Calculated properties

With HSE, we obtain for Ta substituting for Sn paired with Ga substituting for Sn in rutile SnO<sub>2</sub> (#136) (charge +1, spin 1/2, about Cs symmetry, nucleus: Sn with 6 O at 2.06 to 2.07 Å, 4.66 Å from the atom with the most spin) (remark: the isotropic part lacks core polarization) an isotropic ¹¹⁹Sn hyperfine coupling constant A<sub>iso</sub> of 13.5 MHz and an A<sub>dip</sub>(¹¹⁹Sn) (A∥ = A<sub>iso</sub> + 2A_dip) of 0.38 MHz.
With DD-r2SCAN, we obtain for Ti substituting for Si paired with Be substituting for Si in 4H-SiC (global-minimum configuration found for each charge state) (remark: the spin is unsure; not checked against measurements) a defect relaxation volume for q = 0 of 4.4 Å³, a rate of change of formation energy with (001) in-plane biaxial tensile strain at charge 0 of -163 meV/%, a lowest slope of formation energy vs. tensile strain among defect orientations, uniaxial stress along [100], charge 0 of -73 meV/% and a strain sensitivity of the defect formation energy under [100] uniaxial tensile stress, signed maximum over orientations (q = 0) of -49 meV/%.
With PBEsol on HSE06 geometries, we obtain for Nb on Hf's site next to interstitial F in monoclinic HfO2 (P21/c) (charge +1, spin 1/2, about C1 symmetry, nucleus: Hf with 7 O at 2.05 to 2.26 Å, 3.01 Å from the atom with the most spin) a spin density integrated over the atom's Voronoi cell of -0.005 electrons.
Calculations on W at the Ir(111)/TaN(0001) coincidence interface with N-terminated WC-type TaN (1.02 nm² of interface per solute atom, surface cell ratio 16:13, relative rotation 13.9°, residual TaN strain 2.7% / 2.7%) with GGA-PBEsol (remark: the same calculation in r2SCAN missed its lab check; an idealized interface, with no sites tried inside the TaN; the fracture surfaces are metastable) yield a Rice-Wang change in work of separation per solute atom, solute on the Ir fracture surface (negative if embrittling) of 0.00 eV.
With RPBE//rev-vdW-DF2, we obtain for the reaction HI* → H* + I* on Mo(110) precovered with 2.3 acac per nm² (1.75 nm² cell, acac: acetylacetonate) (remark: the layer has a lower arrangement that the search missed; the saddle is mainly another motion than the bond's breaking; the reactant is unbound in this method, so this means little) an energy barrier for the surface reaction from the adsorbed initial state of 0.54 eV.
With HSE, we obtain for the Ga vacancy paired with S substituting for P in zinc-blende GaP (charge -1, spin 1/2, about Cs symmetry, nucleus: Ga with 4 P at 2.33 to 2.38 Å, 2.33 Å from the atom with the most spin, mean of 2 alike) a spin density integrated over the atom's Voronoi cell of 0.005 electrons, a s-orbital spin population in the atom's PAW sphere of -0.003 electrons, a N<sub>p</sub>↑ − N<sub>p</sub>↓ in the atom's PAW sphere of -0.001 electrons and an integrated d spin density inside the atomic PAW sphere of 0.005 electrons.
With RPBE, we obtain for GB diffusion of S in the Σ5 (310)[001] symmetric tilt GB of fcc Au (remark: the same calculation in r2SCAN missed its lab check; may depend on the cell's width) a [1-30] diffusion activation energy, migration plus any defect formation of 0.59 eV, a minimum activation energy over directions, referenced to bulk diffusion of -0.04 eV and an activation energy of the triple product sδD_gb minus that of bulk diffusion (easiest direction) of -0.77 eV.
With DD-r2SCAN + one-dimensional multiphonon theory with HSE06 coupling, we obtain for substitutional Al paired with substitutional Al in diamond cubic Si (net magnetization 1 μB (q = -1), 0 μB (q = -2)) (remark: the pair isn't bound at some charges; other routes probably dominate; such values missed their lab check badly, and real capture can be far faster) a direct multiphonon electron capture cross-section at 300 K, charge state -1 of 5e-21 cm².
Calculations on Ru(hfac)2(CO)2 adsorbed on Ru(0001) precovered with 13.2 Al per nm² (1.59 nm² cell, hfac: hexafluoroacetylacetonate) with rev-vdW-DF2 (remark: this method missed its lab check on clean surfaces; the surface itself rearranges; an adsorbed state may be short-lived; the search may have missed a lower arrangement of the layer) yield an E<sub>ad</sub> (negative = bound) of -2.64 eV.
Calculations on the band of the O-H stretch of hydrogen-bonded OH bonded to Si (one mode per cell) at the reacting site after the step O-H* + Hf(MeCp)2Me(OMe) → O-Hf(MeCp)2Me* + MeOH on α-cristobalite SiO<sub>2</sub>(101) with a single-silanol density of 4.9 nm⁻² (slab model with a cell area of 1.6 nm²) with r2SCAN+rVV10 (remark: not checked against measurements; the product may have lower forms) yield an IR intensity per cell with the field normal to the surface of 190 km/mol.
With GGA-PBEsol, we obtain for the Al vacancy paired with the F interstitial in CuAl<sub>2</sub> (#140) (remark: not checked against measurements) a defect formation energy relative to the lowest-energy F site at the Cu-rich limit where a native defect becomes spontaneous of 0.56 eV, a defect formation energy relative to the lowest-energy F site at the Al-rich limit where a native defect becomes spontaneous of 1.01 eV and an E<sub>f</sub> − E<sub>f</sub>,min for F sites at mid-range chemical potentials of 0.78 eV.
With G₀W₀@r2SCAN + r2SCAN relaxation energies, we obtain for the Si interstitial in ZrO<sub>2</sub> (#29) (remark: a lower state may be missing; the host's gap may be too narrow; the guest may have taken a host atom's site; not converged with the cell's size; not checked against measurements) an ε(0/-4) − E<sub>v</sub> of 4.93 eV.
With PBE0-D3(BJ)/SMD//B3LYP-D4, we obtain for cleavage of the SiH-Si back bond (the Si-Si bond) by aqueous OH⁻ and N(CH<sub>3</sub>)<sub>4</sub>⁺ at a corner of a ten-atom Si cluster capped with H, representing a Si(111) face (3 more waters included explicitly, 1 mol dm⁻³ etchant with its components already associated, proceeds associatively) (remark: this method missed its lab check; the change with temperature is unreliable) a log₁₀(k<sub>TST</sub>/s⁻¹) per bond (80 °C, [preassociated etchant] = 1 M) of 3.5.
With GGA-PBEsol, we obtain for Ti<sub>2</sub>AlC (#194) (MAX phase, shear system (10-10)[-12-10], all other stress components held at zero) (remark: the same calculation in r2SCAN missed its lab check) a theoretical shear strength at the first true-stress peak of 18.6 GPa.
With RPBE//rev-vdW-DF2, we obtain for SiHI<sub>2</sub>/C54-TiSi<sub>2</sub>(111) (Si termination, C<sub>6</sub>H<sub>6</sub> precoverage 1.7 nm⁻²) (periodic surface cell of 1.82 square nanometres) (remark: the same calculation in rev-vdW-DF2 missed its lab check on clean surfaces) an energy of formation from HI(g), SiH<sub>4</sub>(g) and H<sub>2</sub>(g) of -1.45 eV.
With HSE06 ΔSCF, we obtain for a Si atom (bonded to 4 O at 1.56 to 1.77 Å; 2.6 Å from the defect's centre; 3.9 Å into the amorphous SiO2 from the interface) at an O vacancy (charge +2; 4.8 Å into the amorphous SiO2 from the interface) in a stack of amorphous SiO<sub>2</sub> with an amorphous Al<sub>2</sub>O<sub>3</sub> overlayer (remark: atoms' shifts narrowly missed their lab check; one small model of the interface; atoms move off their sites; the frozen core made Si's shifts 12% too large in test molecules) a XPS binding-energy shift of Si 2p from the same atom's defect-free value of 1.82 eV.
Calculations on Nb substituting for Ga in ZnInGaO<sub>4</sub> (#160) (ordered host, defect in charge state +2) with r2SCAN + T-matrix (remark: not checked against measurements; the defect's scattering is probably a little low; a charged defect's resonance can depend on the cell's size; the real, disordered material conducts heat much less well) yield a lowest resonant phonon-scattering frequency, sharp or broad, from the scattering phase shifts of 3.0 THz.
Calculations on a surface Si atom (bonded to 3 N and H; 0.3 Å below the adsorbate-free surface's top heavy atom) beside intact adsorbed Si2H6 on clean β-Si<sub>3</sub>N<sub>4</sub>(0001) surface (adsorbed at a surface density of 0.67 × 10¹⁴ per cm²) with r2SCAN ΔSCF on r2SCAN+rVV10 geometries (remark: its lab check passed, but had no case like this; the surface is metastable, as it has a lower form; at best metastable, as a reacted form is lower) yield a Si 2p3/2 BE (vs. E<sub>vac</sub> of the adsorbate-free surface, one-point calibration to experiment) of 106.95 eV, a XPS chemical shift of Si 2p3/2 from the substrate component of 0.14 eV, an initial-state component of the Si 2p3/2 binding energy shift with respect to the substrate line of 0.24 eV and a final-state relaxation term in BE(Si 2p3/2) − BE(substrate Si 2p3/2) of -0.10 eV.
Calculations on a parallel-oriented bilayer of GaSe-type AlSe sliding with AbbA BccB as the initial and AbbA CaaC as the final stacking (stacking written from the bottom layer up, anion sites capitalized) with optB86b-vdW (remark: not checked against measurements; sensitive to the choice of valence shells) yield a binding energy per area between adjacent layers of 18.88 meV Å⁻², an energy barrier for interlayer sliding of 13.25 meV per unit cell, an areal sliding energy barrier of 1.088 meV Å⁻² and an interlayer shear strength of 252 MPa.
With r²SCAN, we obtain for the C interstitial in RhSi (#62) (alternative low-energy configuration, C coordinated to 1 Si and 3 Rh, 1.50 Å from the closest Si site of the defect-free lattice) (remark: rough, from a coarse k-mesh) a relaxation volume of 9.6 Å³.
With HSE, we obtain for Mo substituting for Zr in antiferroelectric PbZrO<sub>3</sub> (remark: a further charge may be stable) a maximum stable charge state, q<sub>max</sub> of 2 e.
Calculations on iron interstitial in amorphous HfO<sub>2</sub> (averaged over the lowest-energy site in each cell) with DD-PBE0 on r2SCAN geometries (remark: not checked against measurements; a learned potential made the glass; charge or spin leaves the guest in some cells; this method may prefer other sites) yield an ε(+1/0) − E<sub>v</sub> of 4.68 eV and an ε(0/-1) − E<sub>v</sub> of 5.04 eV.
With LDA on r2SCAN+rVV10 geometries, we obtain for a free-standing (-111) film of 6 cation layers cut from monoclinic (P21/c) ZrO2 (bare, doped with 1 Al for Zr and 1 F for O per 44 Å² cell, dopants in the middle layers) (remark: not checked against measurements) a ΔE<sub>sol</sub> per Al dopant, α-Al2O3 + HF → m-ZrO<sub>2</sub> + H<sub>2</sub>O of 0.433 eV per Al and a magnitude of the doping-induced change in the vacuum-level step of 0.03 eV.
Calculations on an In atom (with a share of the trapped electrons; neighbours O at 2.06, 2.13, 2.19 and 2.29 Å; nearest metal In at 2.93 Å; 2.93 Å from the defect) at interstitial H (charge -1; as a hydroxyl; nearest metals In at 2.4 Å, In at 2.6 Å, In at 2.6 Å, In at 2.9 Å and In at 2.9 Å) in In<sub>2</sub>O<sub>3</sub> with an amorphous structure with r²SCAN (remark: a learned potential made the glass; it may ionize in a larger cell; metals trap two of the electrons, and in HSE06 such forms are almost never as stable as charge +1; includes a lasting rearrangement of the glass) yield an excess s-electron population in the atomic sphere over that of the same atom in the absence of the defect of 0.06.
Calculations on a Ga atom (bonded to 4 O at 1.81 to 1.90 Å) (the lower in coupling of 2 such) in amorphous indium gallium zinc oxide with an atomic ratio of In:Ga:Zn = 3:1:1 (pristine, quenched model 6) with LAK on r2SCAN geometries (remark: such values missed their lab check; a learned potential made the glass) yield a C_Q (e²qQ/h) of ⁷¹Ga of -21.8 MHz.
With HISS, we obtain for an O dangling bond with two Hf back bonds close to the interface of amorphous HfO<sub>2</sub> on monolayer WSe<sub>2</sub> (1.2 Å into the amorphous HfO2 from interface 2, total charge 0, reaction: O-H + H′2 → O-H′ + HH′) (remark: one path at one site in one model; an end point may not be fully relaxed; more than one step, with one saddle converged; the path dips below its start; not checked against measurements) an E<sub>a</sub> (forward) of 1.19 eV.
With r2SCAN+rVV10, we obtain for a single Rh adatom at a square-microfacet (A-type) step on the Al(111) surface (remark: the adatom is metastable, as it's lower once it enters or rearranges the surface) a distance to the nearest Al atom at the step's foot of 2.34 Å and a Hirshfeld local magnetic moment magnitude at the bottom of the step of 0.00 Bohr magnetons.
With ωB97X-D3(BJ), we obtain for the SnHCl<sub>3</sub> + BH<sub>3</sub> → SnH<sub>2</sub>Cl<sub>2</sub> + BH<sub>2</sub>Cl TS (ligand exchange, gas phase) (via the spin-singlet route) a bond-forming B···Cl distance of 1.97 Å and a Mayer bond order of the forming B-Cl bond of 0.76.
With PBE0-D3(BJ)//ωB97X-D3(BJ), we obtain for the product complex of the gas-phase protolysis MoHCp(CO)3 + HCl → MoHCl(CO)3 + CpH (multiplicity = 1) (remark: not checked against measurements) an enthalpy relative to the separated reactants at 298 K of 58.8 kJ mol⁻¹.
Calculations on the etch step *InF2 + HF(g) → *InF2-F + H (on 1 As), where F is shared with Ga (HF splitting its H-F bond; once the site has reacted with 2 HF) on bare (110) facet of In<sub>0.5</sub>Ga<sub>0.5</sub>As (in-plane supercell area: 1.46 nm2) with r2SCAN+rVV10 (remark: the alloy is an ordered stand-in) yield a zero-point energy correction to the reaction energy, from separated reactants to product of 0.00 eV.
With TASK on r2SCAN geometries, we obtain for cubic BN (F-43m) with Cd on 3.12% of the B sites (2.7×10²¹ cm⁻³) (periodic array of neutral dopants, at the undoped r2SCAN lattice, no spin-orbit coupling) (remark: not checked against measurements; one dopant per cell can't show mixed charge states) a number of mobile carriers per dopant in the bands of the host of 0.00.
Calculations on parallel-stacked bilayer WSi<sub>2</sub>N<sub>4</sub> (AbBcBbA BcCaCcB) (compressive normal stress of 2 GPa across the layers, letters run bottom to top, capital letters denote anions) with LDA (remark: not checked against measurements) yield a valence band maximum with respect to the top-surface vacuum level of -5.062 eV and a CBM energy referenced to the top-surface vacuum level of -3.263 eV.